Calculated properties

According to DD-PBE0, substitutional Cl at the O site in low-density amorphous InGaZnO4 (ρ = 4.75 g/cm³) (at the oxygen position bound to zinc at 1.95, 2.00 and 2.05 Å and to indium at 2.06 Å before defect formation) (remark: a learned potential made the glass; not checked against measurements; one site in one model; includes a lasting rearrangement of the glass) has a V_O filling energy per ½Cl2 (charge 0 vacant, +1 occupied, ε_F at the CBM, negative if energy is released) of -1.66 eV.